{"compound": "B20 RuGe", "space_group": "P213", "system": "-2% biaxial strain in the (111) plane", "method": "DFT (PBEsol)", "elastic strain energy [meV atom⁻¹]": 14.83, "⟨σ∥⟩ (tension positive) [GPa]": -8.563}
{"compound": "KLaZr2O6 (potassium lanthanum zirconium oxide)", "space_group": "P4/mmm", "method": "DFT (PBE)", "remark": "doubtful", "hole effective mass (harmonic mean over directions) [m₀]": 1.657}